Calculated properties

Q: What does r²SCAN+D3(BJ) give for Ge1 Se4 Sn1 (C2/m, #12) ((100)-plane biaxial strain: +1.5%)?
A: The cell volume per atom is 25 A^3/atom.

Task: estimate the LDA result for Cd1 Hg1 S1 Se1 (R3m, #160).
Answer: cell volume per atom 26 A^3/atom

Task: estimate the HISS result for Al1 Ta2 Zn1 (Amm2, #38).
Answer: cell volume per atom 16 A^3/atom

Task: estimate the HSE06 result for Rh5 Zn1 (P4/mmm, #123) ((001)-plane biaxial strain: +1.6%).
Answer: cell volume per atom 14 A^3/atom